Computed values

[r2SCAN+D3(BJ)] Ga6TeSe5 (P3m1), neutral Ga monovacancy (V(Ga)) (site 5 of 6), 36-atom supercell: average outward breathing displacement of the defect's nearest neighbours = -0.659 Å, greatest distance moved by any host atom = 2.122 Å
[r2SCAN] ZnAu2Mn, thin (110)-oriented layer, around 9 Å in thickness: work function = 4.63 eV
[HSE06] KLiS (P63/mmc), Br substituting for S, 1 in 8 (remark: doubtful: the moment doesn't fit the electron count, so bands are partly filled on this k-mesh): calculated maximum gap around the Fermi energy = 2.966 eV, calculated highest occupied to lowest unoccupied eigenvalue gap = 0.000 eV, total spin moment ms of the cell = 0.750 μB, maximum site-projected spin moment = 0.008 μB
[PET-MAD-S 1.6 (machine-learned potential)] Nb2Sn2S7Se (P3m1), Bi substituting for Nb (next to 3 S and 3 Se), 1 in 6 (remark: doubtful: it includes the strain energy of another functional's geometry): energy of substitution = 2.78 eV
[PBEsol] AgTa7 (Im-3m): calculated band gap = 0.00 eV
[r2SCAN+D3(BJ)-ATM] AlTi2C (R3m): DOS near EF (about ±0.4 eV) = 0.395 states/eV per atom
[PBEsol] AlCu5Pt4 (P-1): bulk modulus K = 211 GPa
[PBEsol] BiCuSe2 (Pnma), As on the Se site (As(Se)) (4-fold site), 1 of 16 replaced: calculated highest occupied to lowest unoccupied eigenvalue gap = 0.000 eV
[PBEsol] FeGdSi (P4/nmm), Ga on the Si site (Ga(Si)), 1 of 8 replaced: DOS near EF (about ±0.4 eV) = 0.946 states/eV per atom, spin polarization ratio near the Fermi energy = -5.56 %, total spin moment ms of the cell = 59.12 μB, maximum site-projected spin moment = 7.064 μB
[HSE06] Ta3W2N5 (P-6m2): DOS near EF (about ±0.4 eV) = 0.317 states/eV per atom
[LDA] Mo8W (I4/mmm), neutral W-on-Mo antisite (W(Mo)) (next to 8 Mo), 27-atom supercell: DOS near EF (about ±0.4 eV) = 0.643 states/eV per atom
[PBEsol+DMFT] AlIrMn2 (F-43m): long-time d-shell moment in the paramagnet (maximum over sites) = 3.577 μB, largest instantaneous d-shell moment m_inst = 3.744 μB
[HSE06] Mo2WS5Te, neutral S monovacancy (V(S)) (site 2 of 5) in a sheet, relative to the pure elements, supercell of 27 atoms: defect formation enthalpy ΔHf = 3.19 eV
[HISS] RbRuF6, (11-20) film, about 8 Å thick, with Br for the outermost F: electron affinity χ = 5.88 eV
[HSE06] Ga2PdPtZr2 (P-6m2) (remark: doubtful: it includes the strain energy of another functional's geometry): heat of formation = -0.95 eV atom⁻¹
[rev-vdW-DF2] InGaS3 (Cmc21): atomic volume = 22.5 Å^3/atom
[MACE-MPA-0 (machine-learned potential)] In6TiSc5 (Immm) (remark: without LO-TO splitting): highest Γ-point phonon frequency = 199 1/cm
[HSE06] GaNiY (Pnma), neutral Ga monovacancy (V(Ga)), 24-atom supercell: DOS near EF (about ±0.4 eV) = 0.521 states/eV per atom
[r2SCAN+D4] Bi3Sb3S2Te7 (P1) (remark: doubtful: it includes the strain energy of another functional's geometry): heat of formation = -0.21 eV atom⁻¹
[SG4] CuAgBa2 (R3m), (11-20) slab, film 4.6 angstroms in thickness: DOS near EF (about ±0.2 eV) = 0.618 states/eV per atom
[SG4] CuCaBaO3 (P-1): DOS near EF (about ±0.4 eV) = 0.128 states/eV per atom
[HSE06] wurtzite MgTe (P63mc), Pd substituting for Mg, 1 in 36: calculated maximum gap around the Fermi energy = 1.774 eV, total spin moment ms of the cell = 2 μB, maximum site-projected spin moment = 0.841 μB; vs observed: undoped MgTe (β, wurtzite, P63mc): band gap 3.49 eV (direct)
[HISS] PtMnBaO6 (P312): calculated maximum gap around the Fermi energy = 1.505 eV, calculated highest occupied to lowest unoccupied eigenvalue gap = 1.505 eV, maximum site-projected spin moment = 2.736 μB
[GAM] Sn3Ge8Si (Cm), neutral Ge monovacancy (V(Ge)) (site 8 of 8), 36-atom supercell: calculated highest occupied to lowest unoccupied eigenvalue gap = 0.000 eV
[PBEsol] Ga2IrRuSr (I-4m2): heat of formation = -0.36 eV atom⁻¹
[MACE-MPA-0 (machine-learned potential)] Sn2Si2Ge3 (P1), neutral Ge monovacancy (V(Ge)) (site 5 of 6), relative to the pure elements, supercell of 42 atoms (remark: doubtful: a label or description may not fit the structure that was computed): defect formation enthalpy ΔHf = 2.10 eV
[TASK] BiSr3O6 (R-3): DOS near EF (about ±0.4 eV) = 1.123 states/eV per atom
[mBEEF] Fe3Ge (Pm-3m), Sn on the Fe site (Sn(Fe)), with 4.17% tin: DOS near EF (about ±0.4 eV) = 0.559 states/eV per atom, spin polarization ratio near the Fermi energy = -11.65 %, total spin moment ms of the cell = 55.81 μB, maximum site-projected spin moment = 2.596 μB
[SOGGA] LuLi4Ag (P6/mmm): atomic volume = 18.6 Å^3/atom
[r2SCAN] RuLaBa2O6 (R-3), Ga on the Ru site (Ga(Ru)), 1 of 4 replaced (remark: not the ground state; doubtful): total spin moment ms of the cell = 7 μB
[HSE06] Ga2FeY8 (C2/m), (110) slab, film 9.5 angstroms in thickness (remark: doubtful: it includes the strain energy of another functional's geometry): surface energy σ = 1.04 J/m²
[HSE06] ZnSr2NSb (P21/m): calculated maximum gap around the Fermi energy = 1.041 eV, calculated highest occupied to lowest unoccupied eigenvalue gap = 1.041 eV